First-principles data

| compound | symmetry | functional | density of states at the Fermi level [per eV per atom] |
|---|---|---|---|
| ScMgAl2 | P4/mmm | r²SCAN | 0.30 |
| hafnium tritelluride (HfTe3) | P21/m | r²SCAN+rVV10 | 0.30 |
| La5Pd5Pt2 | C2/m | r²SCAN | 0.63 |
| Y5Pd2Pt | I4/mcm | r²SCAN | 1.01 |